{"compound": "Os1 V1", "space_group": "Pm-3m", "method": "r2SCAN meta-GGA", "volume [Å³/atom]": 13.6}
{"compound": "Ca1 Dy1 Zn17", "space_group": "R3m", "method": "r2SCAN meta-GGA", "bulk modulus [GPa]": 88}
{"compound": "ZrZn2Ge2", "space_group": "Cmcm", "method": "r2SCAN meta-GGA", "volume [Å³/atom]": 16.6}
{"compound": "Ag4 Ba3 Cd4", "space_group": "Immm", "system": "(100) surface plane", "method": "r2SCAN meta-GGA", "surface energy [J/m2]": 0.59}
{"compound": "stannite Cu2ZnSiTe4", "space_group": "I-42m", "system": "temperature: 300, doping: 20", "method": "r2SCAN meta-GGA", "complexity factor with 10²⁰ electrons per cm³ at 300 K": 2.1, "ratio of the best axis's peak power factor with electrons at 300 K to the worst axis's at that doping": 1.4, "complexity factor with 10²⁰ holes per cm³ at 300 K": 1.8, "ratio of the best axis's peak power factor with holes at 300 K to the worst axis's at that doping": 1.1}
{"compound": "Ba4 O16 Os1 Sn11", "space_group": "P1", "method": "HSEsol", "calculated band gap [eV]": 1.35}
{"compound": "B1 Rh3", "space_group": "Cmcm", "method": "r2SCAN meta-GGA", "magnetic moment [μB/atom]": 0.32}
{"compound": "ullmannite-type BiIrSe", "method": "the study of doping limits (r2SCAN, against HSE06's band edges)", "p-type doping limit above the valence-band top [eV]": -0.37, "n-type doping limit below the conduction-band bottom [eV]": -0.23}
{"compound": "C2 Ho1 Mo1", "space_group": "Pnma", "method": "r2SCAN meta-GGA", "bulk modulus [GPa]": 211}
{"compound": "Ag2 Cd1 S1 Se3 Sn1", "space_group": "Pc", "method": "r2SCAN+rVV10", "shear modulus [GPa]": 12, "Young's modulus [GPa]": 33}
{"compound": "RbSnS4", "space_group": "P21/c", "system": "(10-2) surface", "method": "r2SCAN+rVV10", "surface energy [J/m2]": 0.28}
{"compound": "Al7 Co2 Fe2", "space_group": "I4/mmm", "method": "r2SCAN meta-GGA", "volume [Å³/atom]": 12.3}